r2SCAN meta-GGA run on BaCaMgP2 (space group Cmc21), temperature: 300 finished: lattice thermal conductivity in its best direction at 300 K by the Boltzmann equation in r2SCAN = 3.19 W/(m K), mean lattice thermal conductivity with one isotope of each element at 300 K by the Boltzmann equation in r2SCAN = 2.46 W/(m K), share of the heat-carrying phonons' scattering that is by four-phonon collisions at 300 K by the Boltzmann equation in r2SCAN = 4.2 %, free path beyond which half of the heat is carried at 300 K by the Boltzmann equation in r2SCAN = 27.1 nm, lattice thermal conductivity along a at 300 K by the Boltzmann equation in r2SCAN = 3.19 W/(m K), lattice thermal conductivity along b at 300 K by the Boltzmann equation in r2SCAN = 1.66 W/(m K)
r2SCAN+rVV10 run on indium monotelluride (InTe) (space group P6₃/mmc) finished: lattice thermal conductivity in its best direction at 300 K by the Boltzmann equation in r2SCAN = 7.73 W/(m K)
r2SCAN+rVV10 run on Al1 Cd1 Cu1 Te3 (space group I4̄2d), temperature: 300 finished: lattice thermal conductivity in its best direction at 300 K by the Boltzmann equation in r2SCAN = 4.45 W/(m K), mean lattice thermal conductivity with one isotope of each element at 300 K by the Boltzmann equation in r2SCAN = 4.09 W/(m K), share of the heat-carrying phonons' scattering that is by four-phonon collisions at 300 K by the Boltzmann equation in r2SCAN = 18.6 %, free path beyond which half of the heat is carried at 300 K by the Boltzmann equation in r2SCAN = 136.3 nm, lattice thermal conductivity along a at 300 K by the Boltzmann equation in r2SCAN = 4.45 W/(m K), lattice thermal conductivity along b at 300 K by the Boltzmann equation in r2SCAN = 4.45 W/(m K)
r2SCAN+rVV10 run on Se1 Te3 Zn4 (space group P4̄3m) finished: lattice thermal conductivity in its best direction at 300 K by the Boltzmann equation in r2SCAN = 13.50 W/(m K), rise in the lattice thermal conductivity in r2SCAN with dispersion forces at 300 K with one isotope of each element = 3.3 %
r2SCAN+rVV10 run on Hg2 Se4 Sn1 (space group I4̄) finished: lattice thermal conductivity in its best direction at 300 K by the Boltzmann equation in r2SCAN = 1.07 W/(m K)
r2SCAN+rVV10 run on As3 Rb1 Sn3 (space group Pnma) finished: lattice thermal conductivity in its best direction at 300 K by the Boltzmann equation in r2SCAN = 3.49 W/(m K)
r2SCAN+rVV10 run on Mg4 S1 Se3 (space group R3m) finished: lattice thermal conductivity in its best direction at 300 K by the Boltzmann equation in r2SCAN = 18.15 W/(m K), rise in the lattice thermal conductivity in r2SCAN with dispersion forces at 300 K with one isotope of each element = 6.9 %
r2SCAN+rVV10 run on As4 Cd1 Ga4 S1 (space group R3m) finished: lattice thermal conductivity in its best direction at 300 K by the Boltzmann equation in r2SCAN = 19.16 W/(m K)
r2SCAN meta-GGA run on Hg1 Te4 Zn3 (space group I4̄2m), temperature: 300 finished: lattice thermal conductivity in its best direction at 300 K by the Boltzmann equation in r2SCAN = 2.94 W/(m K), mean lattice thermal conductivity with one isotope of each element at 300 K by the Boltzmann equation in r2SCAN = 2.87 W/(m K), share of the heat-carrying phonons' scattering that is by four-phonon collisions at 300 K by the Boltzmann equation in r2SCAN = 22.0 %, free path beyond which half of the heat is carried at 300 K by the Boltzmann equation in r2SCAN = 73.9 nm, lattice thermal conductivity along a at 300 K by the Boltzmann equation in r2SCAN = 2.94 W/(m K), lattice thermal conductivity along b at 300 K by the Boltzmann equation in r2SCAN = 2.94 W/(m K)
r2SCAN meta-GGA run on YCuTe2 (space group P2/m) finished: lattice thermal conductivity in its best direction at 300 K by the Boltzmann equation in r2SCAN = 2.38 W/(m K), rise in the lattice thermal conductivity in r2SCAN at 300 K with one isotope of each element = 0.38 %
r2SCAN meta-GGA run on Ruddlesden–Popper Sr3Ti2O7 (space group I4/mmm) finished: lattice thermal conductivity in its best direction at 300 K by the Boltzmann equation in r2SCAN = 5.69 W/(m K)
r2SCAN+rVV10 run on Co1 Nb1 O4 (space group C2/m) finished: lattice thermal conductivity in its best direction at 300 K by the Boltzmann equation in r2SCAN = 31.90 W/(m K), rise in the lattice thermal conductivity in r2SCAN with dispersion forces at 300 K with one isotope of each element = 0.11 %